{"formula": "disordered RuO₂ adlayer on Ru(0001) with surface OH coverage of 3.8 per nm² (model of native RuOx on Ru)", "case": "tetrakis(dimethylamido)hafnium adsorbed, in-plane cell area 1.57 nm²", "xc": "optB88-vdW//r2SCAN+rVV10", "remark": "not checked against measurements; a structure isn't fully relaxed; includes a change of the surface's moments; includes a rearrangement of the surface; its electronic state is in doubt; one patch of a glass that a learned potential made", "molecular adsorption energy (negative if bound) [eV]": -3.39}
{"formula": "gaseous WF(NH2)", "case": "name: amidofluorotungsten", "xc": "binary-encounter-Bethe (BEB) theory on Hartree-Fock orbitals with an ωB97M-V threshold", "remark": "not checked against measurements; Hartree-Fock's electronic state may differ from DFT's; a ground state's spin is unsure", "electron-impact ionization rate coefficient (Maxwellian electrons, kT = 2 eV) [m³/s]": 5.4e-16, "electron-impact ionization rate coefficient (Maxwellian electrons, kT = 3 eV) [m³/s]": 3.1e-15, "electron-impact ionization rate coefficient (Maxwellian electrons, kT = 5 eV) [m³/s]": 1.5e-14, "electron-impact ionization rate coefficient (Maxwellian electrons, kT = 10 eV) [m³/s]": 6.6e-14}
{"formula": "polar orthorhombic ZrO₂ (space group Pca2_1) with 12.5% of the cations replaced by Al and 6.25% of the anions replaced by F", "case": "fully relaxed Zr₂₈Al₄O₆₀F₄ supercell, one special quasi-random structure", "xc": "DFT-PBEsol", "remark": "the polar phase is strongly distorted; a more distorted form of the stress-free polar phase is lower; linear only in small fields", "mean static permittivity (at fixed strain)": 32.0, "static permittivity along the long axis a (at fixed strain)": 20.2, "static permittivity along b (at fixed strain)": 31.7, "static permittivity along the polar axis c (at fixed strain)": 44.0}
{"formula": "fluorine-passivated Si₀.₅Ge₀.₅(100)-2×1 surface with a single F bonded to every dimer atom", "case": "etch step (*Si)2SiF2 + HF(g) → (*Si)SiF3 + *SiH (HF breaking the Si-Si back bond; once the site has reacted with 1 F2), 1.22 nm² surface cell, reaction at Si breaking its 2.34 Å bond, initial-state bond distances 1.59 Å (F), 1.59 Å (F), 2.33 Å (Si) and 2.34 Å (Si)", "xc": "r2SCAN+rVV10", "remark": "one random arrangement of the alloy", "length of the new Si-F bond in the product [Å]": 1.59, "length of the new Si-H bond in the product [Å]": 1.49}
{"formula": "tetragonal CuAl₂", "sg": "I4/mcm", "case": "one Cl atom captured by the Al monovacancy, relative to the vacancy-free host, Cl adjacent to 4 Al and 2 Cu, HCl as Cl source and H₂ as by-product, pure Al as reservoir for the removed Al", "xc": "r2SCAN+rVV10 on rescaled r2SCAN geometries", "remark": "not checked against measurements", "solution energy (without zero-point energy) [eV]": 1.89, "solution energy (with zero-point energy from r2SCAN) [eV]": 1.88}
{"formula": "elementary step CH₃CH* + * → CH₃C* + H* on tetragonal WSi₂(112) with Si termination", "xc": "rev-vdW-DF2", "C-H distance in the transition state (breaking bond) [Å]": 1.62, "magnitude of the transition state's imaginary frequency (rigid slab) [cm-1]": 794, "net Bader charge on the adsorbate in the transition state [e]": -1.57, "zero-point correction to the forward barrier [eV]": -0.14}
{"formula": "wurtzite AlN", "sg": "P63mc", "case": "interstitial Mg, charge +2, no free-carrier scattering, 1e20 defects/cm³", "xc": "HSE06 (partly with r2SCAN force constants) + T-matrix and Boltzmann transport", "remark": "the same calculation in r2SCAN missed its lab check on dopants that give free carriers; the defect's scattering is probably a little low", "mean phonon-defect scattering rate from the force-constant change alone (2 THz) [ns⁻¹]": 0.20, "mean phonon-defect scattering rate from the force-constant change alone (3 THz) [ns⁻¹]": 1.2, "mean phonon-defect scattering rate from the force-constant change alone (4 THz) [ns⁻¹]": 4.1, "mean phonon-defect scattering rate from the force-constant change alone (6 THz) [ns⁻¹]": 110, "mean phonon-defect scattering rate from the force-constant change alone (8 THz) [ns⁻¹]": 130, "mean phonon-defect scattering rate from the force-constant change alone (12 THz) [ns⁻¹]": 190}
{"formula": "wurtzite GaN co-doped with Mg (8.33% of cation sites) and Ti (8.33% of cation sites)", "case": "fully relaxed Ga₄₀Mg₄Ti₄N₄₈ supercell, one special quasi-random structure", "xc": "r2SCAN+rVV10", "remark": "this method missed its lab check", "optical permittivity perpendicular to c": 5.61, "optical permittivity along c": 5.85}
{"formula": "gas-phase ion-pair formation e⁻ + ZrCpMe2 → ZrCpMe⁺ + CH3⁻ + e⁻", "xc": "r2SCAN-D4//ωB97X-D3(BJ)", "remark": "not checked against measurements", "thermochemical threshold energy at 0 K [eV]": 8.67}
{"formula": "butanal adsorbed on hydroxylated monoclinic ZrO2(-111), with 4.5 bridging OH per nm²", "case": "intact molecule, surface coverage 0.75 nm^-2", "xc": "r2SCAN+rVV10", "remark": "a bond of the surface opens", "net Bader charge on the adsorbate [e]": -0.12, "vacuum level shift on adsorption [eV]": -0.17}
{"formula": "surface reaction CH₃OH(ads) + O(ads) → CH₃O(ads) + OH(ads) on Ru(0001) bearing 11.8 preadsorbed O per nm²", "case": "slab cell with a surface area of 1.02 nm²", "xc": "optB88-vdW//rev-vdW-DF2", "remark": "the same calculation in rev-vdW-DF2 missed its lab check on clean surfaces' barriers", "activation barrier from the separately adsorbed reactants [eV]": 0.54, "reverse activation barrier from the separately adsorbed products [eV]": 0.53, "energy of the transition state less that on the clean surface, both relative to the gas [eV]": 1.26}
{"formula": "amorphous InGaZnO_x (In/Ga/Zn molar ratio 1/1/2)", "case": "O atom (bonded to 1 In, 1 Ga and 1 Zn; 2.96 Å from the defect) at an O vacancy holding one H (charge -1; as H on metal; the missing O was bonded to 2 Ga and 1 Zn; nearest metals Ga at 1.6 Å, Zn at 2.0 Å, In at 3.0 Å, Zn at 3.2 Å and Zn at 3.4 Å)", "xc": "DFT-r2SCAN", "remark": "such values missed their lab check; a learned potential made the glass; it may ionize in a larger cell; metals trap two of the electrons, and in HSE06 such forms are almost never as stable as charge +1; includes a lasting rearrangement of the glass", "quadrupole coupling C_Q of ¹⁷O [MHz]": 4.93, "field-gradient asymmetry η": 0.45}